crystal; symmetry; case; method; remark; result; measured
Sr2AlBiO6; Fm-3m, No. 225; with the lattice vectors of Sr2AlTaO6; DFT-PBE; without LO-TO splitting; highest Γ-point phonon frequency 815 1/cm; -
ordered CuS0.5Se0.5; P3m1, No. 156; -; DFT (LDA); -; "cell length a 3.786 angstrom; c 16.65 angstrom; density 5.742 g/cc; mean nearest-neighbour (NN) spacing 2.245 angstrom"; -
Fe3Co5; Amm2; -2.4% biaxial strain in the (001) plane; DFT-PBEsol; -; "largest Fe–ligand distance in the first coordination shell 2.538 angstrom; ε⊥ (normal to the (001) plane) 2.664 %"; -
KCaBi; P4/nmm, No. 129; -; PBEsol+D3(BJ); -; volume per atom 37 Å³/atom; -
2H-CuGaO2; P63/mmc; +2% biaxial strain in the (0001) plane; PBEsol+D4; -; calculated band gap Eg 0.9 eV; unstrained CuGaO2 (phase not stated): optical gap 3.6 eV (direct absorption edge, at F and L points)
InGaSe3; P63/mmc, No. 194; with the lattice vectors of InGaS3; DFT-PBE; -; minimum optical phonon frequency ω_min at the Γ point (imaginary modes negative) -130.9 1/cm; -
MoFe2Al; Fm-3m, No. 225; -; r²SCAN+rVV10; -; net spin moment 0.2 Bohr magnetons per atom; -
Ag2NiSn; F-43m; -1.5% uniaxial strain along [001], other dimensions held; DFT-PBE; -; "density of states N(E) averaged over approximately EF ± 0.2 eV 0.445 states/eV per atom; average Fermi velocity 7.555 10⁵ m/s; E_strain 1.525 meV/atom; uniaxial stress (tension positive) -1.763 GPa"; -